Computed values

With AM05, we obtain for Co12HfTiSi8 (P-6m2) (remark: doubtful: it includes the strain energy of another functional's geometry) a mixing energy relative to Co6TiSi4 and Co6HfSi4 in the P-6m2 structure of 0.251 meV/atom.